Calculated properties

When an O atom (bonded to 1 In, 1 Ga and 1 Zn; 2.41 Å from the defect) at an O vacancy (charge +2; the missing O was bonded to 1 In, 1 Ga and 1 Zn; nearest metals In at 2.6 Å, Zn at 2.7 Å, Zn at 2.8 Å, Ga at 2.9 Å and In at 3.1 Å) in amorphous InGaZnO$_{4}$ quenched at 270 K/ps is calculated with LAK on r²SCAN geometries (remark: such values missed their lab check; a learned potential made the glass; includes a lasting rearrangement of the glass), the nuclear quadrupole coupling constant C_Q of ¹⁷O is 4.77 MHz.